Computed values

## IrSn2 intermetallic (Fm-3m)
r2SCAN+SOC results
D(E) averaged from about 0.2 eV below to about 0.2 eV above EF: 0.403 states/eV per atom
mean Fermi speed: 7.398 10⁵ m/s

## CrPd4 intermetallic (I4/m)
MVS results
remark: not the ground state
D(E) averaged from about 0.2 eV below to about 0.2 eV above EF: 1.331 states/eV per atom
spin polarization near EF: 75.97 %
largest on-site spin moment: 3.601 μ_B

## MgHfBi intermetallic (P4/nmm), (100) face, 6.5 Å thick film
PBEsol results
D(E) averaged from about 0.2 eV below to about 0.2 eV above EF: 0.745 states/eV per atom

## LaYBi intermetallic (P4/nmm), (100) face, 4.6 Å thick film
HSE06 results
D(E) averaged from about 0.2 eV below to about 0.2 eV above EF: 1.038 states/eV per atom

## Cu4Zn3Al2 (P-3m1), (10-10) surface, 10.8 Å film
r2SCAN results
D(E) averaged from about 0.2 eV below to about 0.2 eV above EF: 0.308 states/eV per atom

## HfZr3Nb intermetallic, (010) film, ca. 14 Å thick, in the ordered crystal's own setting
HSE06 results
D(E) averaged from about 0.2 eV below to about 0.2 eV above EF: 0.971 states/eV per atom

## Ta3Cr, (110) film, about 9 Å thick
optPBE-vdW results
D(E) averaged from about 0.2 eV below to about 0.2 eV above EF: 1.039 states/eV per atom

## RuCu (P-6m2)
SOGGA results
D(E) averaged from about 0.2 eV below to about 0.2 eV above EF: 1.241 states/eV per atom
mean Fermi speed: 3.627 10⁵ m/s

## ordered IrIn0.2Al0.8 (P4/mmm)
r2SCAN results
D(E) averaged from about 0.2 eV below to about 0.2 eV above EF: 0.232 states/eV per atom

## NbNi4Al5 intermetallic (P4/mmm), (101) face, 8.4 Å thick film
optB86b-vdW results
D(E) averaged from about 0.2 eV below to about 0.2 eV above EF: 0.594 states/eV per atom

## Ta4W intermetallic (I4/m)
r2SCAN results
D(E) averaged from about 0.2 eV below to about 0.2 eV above EF: 0.998 states/eV per atom

## ScNiC2, (100) film, about 8 Å thick, with Co for the outermost Ni
HISS results
D(E) averaged from about 0.2 eV below to about 0.2 eV above EF: 0.230 states/eV per atom

## strontium chromium nickel phosphide SrCrNiP2 (I-4m2), (100) face, 11.4 Å thick film
PBEsol results
D(E) averaged from about 0.2 eV below to about 0.2 eV above EF: 0.561 states/eV per atom
spin polarization near EF: -2.25 %
largest on-site spin moment: 2.513 μ_B

## Pt4AgCu5 intermetallic, (101) film, ~8 Å thick ({501} of the parent tetragonal lattice), outermost Cu replaced by Co
r2SCAN results
D(E) averaged from about 0.2 eV below to about 0.2 eV above EF: 0.695 states/eV per atom
spin polarization near EF: -6.84 %
largest on-site spin moment: 2.171 μ_B

## Ag4Cu3 intermetallic (C2/m), (100) face, 9.4 Å thick film
PBEsol results
D(E) averaged from about 0.2 eV below to about 0.2 eV above EF: 0.310 states/eV per atom

## Sr3Au2Ga4 intermetallic (C2/m), (110) face, 8.3 Å thick film
SCAN+rVV10 results
D(E) averaged from about 0.2 eV below to about 0.2 eV above EF: 0.607 states/eV per atom

## VCr2 intermetallic (Cmcm), (010) face, 12.2 Å thick film
LDA results
D(E) averaged from about 0.2 eV below to about 0.2 eV above EF: 0.806 states/eV per atom

## AuAgCu2 intermetallic (Pmmm)
rVV10 results
D(E) averaged from about 0.2 eV below to about 0.2 eV above EF: 0.276 states/eV per atom
mean Fermi speed: 10.29 10⁵ m/s

## ordered Ta0.5Nb0.5C (R3m)
PBEsol results
D(E) averaged from about 0.2 eV below to about 0.2 eV above EF: 0.104 states/eV per atom
modulus of rigidity (Hill average): 215.8 GPa
modulus of elasticity (Hill average): 529.0 GPa
second-order elastic constant C11: 583.6 GPa
second-order elastic constant C12: 162.4 GPa
second-order elastic constant C13: 183.2 GPa

## Ti4TaRu5 intermetallic (P4/mmm)
vdW-DF3-opt2 results
remark: doubtful
D(E) averaged from about 0.2 eV below to about 0.2 eV above EF: 0.465 states/eV per atom

## hafnium tantalum silicide HfTaSi, (100) film, approximately 11 Å thick, indexed in the ordered unit cell, with Mo on the outermost Ta sites
BEEF-vdW results
D(E) averaged from about 0.2 eV below to about 0.2 eV above EF: 0.659 states/eV per atom

## MnCu2Zn6 (C2/m), (100) surface, 10.5 Å film
PBEsol results
remark: not the ground state
D(E) averaged from about 0.2 eV below to about 0.2 eV above EF: 0.430 states/eV per atom
spin polarization near EF: -27.84 %
largest on-site spin moment: 3.098 μ_B

## Mg5In2Ga intermetallic (I4/mmm), (100) face, 11.1 Å thick film
SOGGA results
remark: doubtful
D(E) averaged from about 0.2 eV below to about 0.2 eV above EF: 0.455 states/eV per atom

## Sr2Ca6Ir intermetallic (Fm-3m), (111) face, 13.0 Å thick film
HSE06 results
remark: doubtful
D(E) averaged from about 0.2 eV below to about 0.2 eV above EF: 0.667 states/eV per atom

## ruthenium boride Ru3B (Cmcm), (110) face, 13.3 Å thick film
HSE06 results
D(E) averaged from about 0.2 eV below to about 0.2 eV above EF: 0.639 states/eV per atom

## YMn2GeSi, (100) film, around 8 Å in thickness
HSE03 results
D(E) averaged from about 0.2 eV below to about 0.2 eV above EF: 0.436 states/eV per atom
spin polarization near EF: 12.88 %
largest on-site spin moment: 3.826 μ_B

## Y4Rh2Au intermetallic (R-3m)
HSE06 results
D(E) averaged from about 0.2 eV below to about 0.2 eV above EF: 0.475 states/eV per atom

## AuAg3In intermetallic (R3m), (11-20) face, 10.4 Å thick film
PBEsol results
D(E) averaged from about 0.2 eV below to about 0.2 eV above EF: 0.374 states/eV per atom

## FeCo4Ni8 intermetallic (C2/m), (100) face, 11.6 Å thick film
LDA results
D(E) averaged from about 0.2 eV below to about 0.2 eV above EF: 1.249 states/eV per atom
spin polarization near EF: -75.16 %
largest on-site spin moment: 2.556 μ_B

## TaPtSe3Te (Cm), sheet, 3 ML
rev-vdW-DF2 results
D(E) averaged from about 0.2 eV below to about 0.2 eV above EF: 0.560 states/eV per atom

## NbRh3 intermetallic (Pm-3m), (311) face, 4.6 Å thick film
r2SCAN results
D(E) averaged from about 0.2 eV below to about 0.2 eV above EF: 1.040 states/eV per atom

## YRuSn3 intermetallic (I4mm), (100) face, 9.3 Å thick film
r2SCAN+SOC results
remark: doubtful: the cells may differ in a second way, such as a distortion that only some of them made, so their differences needn't come from the stated change
D(E) averaged from about 0.2 eV below to about 0.2 eV above EF: 0.504 states/eV per atom